DFT results

Compound; Case; Method; Remark; Result
SiH2I2* → SiHI2* + H* on Ni/Si-terminated NiSi(111) with 1.9 Me-amd per nm²; 1.54 nm² cell, Me-amd: N,N'-dimethylacetamidinate; rev-vdW-DF2; "this method missed its lab check on clean surfaces' barriers; the layer rearranges into a higher form than its reference, and a lower one may exist; the search may have missed a lower arrangement of the layer; getting through the layer probably has a higher barrier; only an estimate, as no saddle converged"; "Ea,rev (from separately adsorbed products) 1.44 eV; apparent activation energy relative to the gas-phase reactant -0.47 eV"
H2(ad) → 2 H(ad) on the hfac-precovered Rh(211) surface, 2.2 hfac per nm²; 1.78 nm² cell, hfac: hexafluoroacetylacetonate; RPBE//rev-vdW-DF2; "the layer rearranges into a lower form than its reference; the search may have missed a lower arrangement of the layer"; Ea,rev (from separately adsorbed products) 0.72 eV
reaction H2O* + O* → 2 OH* on Ni-terminated δ-Ni2Si(100) (axes b < a < c) precovered with 15.3 Si per nm²; periodic surface cell of 1.05 square nanometres; RPBE//rev-vdW-DF2; the top lies below the separated reactants or products; "Ea,rev (from separately adsorbed products) 0.31 eV; transition-state energy relative to that on the clean surface, both referenced to the gas phase -1.55 eV"
the reaction N2H4* → 2 NH2* on Ir(111) precovered with 3.1 acac per nm²; 1.61 nm² cell, acac: acetylacetonate; RPBE//rev-vdW-DF2; "the layer rearranges into a lower form than its reference; the layer has a lower arrangement that the search missed; the search may have missed a lower arrangement of the layer"; Ea,rev (from separately adsorbed products) 0.86 eV
step SiH2I2* → SiH2I* + I* on EtCp-precovered CoSi(100) (Co/Si termination, 1.9 EtCp nm⁻²); periodic surface cell of 1.56 square nanometres; RPBE//rev-vdW-DF2; the barrier may be too low, as DFT didn't follow the whole path; "Ea,rev (from separately adsorbed products) 1.37 eV; apparent activation energy relative to the gas-phase reactant -0.14 eV"
the reaction SiH4* → SiH3* + H* on Si-terminated Mo3Si(110) precovered with 17.7 Si per nm²; 1.35 nm² cell; optB88-vdW//rev-vdW-DF2; "the same calculation in rev-vdW-DF2 missed its lab check on clean surfaces' barriers; the surface itself rearranges; the layer rearranges into a lower form than its reference; the saddle has no imaginary mode on a rigid slab; the search may have missed a lower arrangement of the layer"; Ea,rev (from separately adsorbed products) 1.33 eV
the reaction HCOOH* → CHOH* + O* on Mo(321) precovered with 3.6 N(CH3)2 per nm²; 1.11 nm² cell; RPBE//rev-vdW-DF2; an adsorbed state may be short-lived; Ea,rev (from separately adsorbed products) 1.25 eV